Calculated properties

bare NiSi(010), in the setting Pnma, whose b is the shortest axis, intact adsorbed WOCl4, coverage 0.89 per nm²
functional: r2SCAN on r2SCAN+rVV10 geometries
remark: the thin slab distorts; the surface is metastable, as it has a lower form; at best metastable, as a reacted form is lower
work function with the adsorbate: 5.37 eV